First-principles data

* Ag₂Al₂S₃Te (C2): hybrid DFT (HSE06) (remark: doubtful) hole effective mass mh* harmonically averaged over directions 1.200 m_0
* wolframite-type ScTaO4 (P2/c), -2.4% uniaxial strain along [010]: SCAN hole effective mass mh* harmonically averaged over directions 2.700 m_0
* tetragonal CaTiO3 (I4/mcm), -2.25% uniaxial strain along [001]: DFT (r2SCAN) hole effective mass mh* harmonically averaged over directions 1.890 m_0, strain energy 6.268 meV atom⁻¹, applied uniaxial stress (σ > 0 for tension) -7.948 GPa
* AuCuI₆Tl₂ (I4/mmm): DFT (r2SCAN) hole effective mass mh* harmonically averaged over directions 0.224 m_0